1. baddeleyite-type hafnium oxide, complex of interstitial lithium and a missing hafnium atom (Liᵢ–V_Hf): PBE0 (remark: the host may rearrange around v_Hf–Li_i(0)) metastable trap level Et − Ev (0/-) 1.85 eV